Calculated properties

When Si4TiZr (#22) ([010]–[100] shear strain: +3.38%) is calculated with PET-OMat-S (machine-learned potential), the energy relative to the unstrained cell is 4.863 meV/atom and the shear stress is 2.907 GPa.
When rock-salt CNb (#225) is calculated with rSCAN, the density of states within about 0.2 eV of the Fermi level is 0.349 states/eV per atom and the mean Fermi velocity is 8.467 10⁵ m/s.
When Al15Eu4Hf (#166) is calculated with PBE+U, the lattice constant a is 6.182 Å and the lattice constant c is 36.44 Å.
We ran RPBE on BFeNi (#69) and found that its calculated band gap is 0.00 eV.
When TeMoO6 (P4mm) is calculated with r2SCAN (remark: doubtful), the hole mass (harmonic mean over directions) is 1.440 m_e.
We ran TPSS on rock-salt AgF (Fm-3m) (-2.4% uniaxial strain along [001]) and found that its mean Fermi velocity is 2.296 10⁵ m/s.
When CaCo2Mg9 (#191) (uniaxial [1-100] strain of +1.6%) is calculated with r2SCAN+rVV10, the density of states within about 0.4 eV of the Fermi level is 0.698 states/eV per atom.
We ran r2SCAN on Ga3Ti (#221) (fixed ScGa3 cell) and found that its density of states within about 0.2 eV of the Fermi level is 0.570 states/eV per atom and its mean Fermi velocity is 5.612 10⁵ m/s.
When TaVW2 (#10) is calculated with optB86b-vdW, the density of states within about 0.2 eV of the Fermi level is 0.822 states/eV per atom.
When hcp Mg (P63/mmc) (+2% biaxial strain in the (0001) plane) is calculated with PBE, the density of states within about 0.2 eV of the Fermi level is 0.415 states/eV per atom, the mean Fermi velocity is 10.30 10⁵ m/s, the energy relative to the unstrained cell is 4.250 meV/atom and the mean in-plane stress, positive in tension is 1.446 GPa.
When a 2D sheet of Ga2SSe is calculated with PBE+D3(BJ) (remark: doubtful), the ionization potential is 6.13 eV.
When CdS3SeZn3 (#8) (+1.6% (001) biaxial strain) is calculated with PET-MAD-S 1.6 (machine-learned potential), the energy relative to the unstrained cell is 3.317 meV/atom and the mean in-plane stress, positive in tension is 1.494 GPa.